| crystal | space group | functional | volume [Å³/atom] |
|---|---|---|---|
| Cu2NiAl | No. 123 | r2SCAN meta-GGA | 12 |
| Na3PO4 | No. 218 | r2SCAN meta-GGA | 13 |
| Hg2Mn2O7 | Fd-3m | r2SCAN meta-GGA | 11 |
| Mg8Zn3GaSe12 | No. 8 | HSEsol | 25 |
| NaBiTe2 | C2/c | r²SCAN+rVV10 | 33 |
| V3Mn5Si16 | C2/m | r2SCAN meta-GGA | 12 |
| Ta6Ni16Ge3Si4 | No. 139 | r2SCAN meta-GGA | 12 |
| Ca2YMg2Ge2O8(AsO4) | No. 142 | r2SCAN meta-GGA | 12 |
| La3Pd2Ga | No. 63 | r2SCAN meta-GGA | 26 |
| YBiTeO6 | P212121 | HSE06 hybrid DFT | 14 |
| Bi2(CO3)3 | No. 167 | HSE06 hybrid DFT | 14 |
| Pd2Zn5 | No. 72 | r2SCAN meta-GGA | 14 |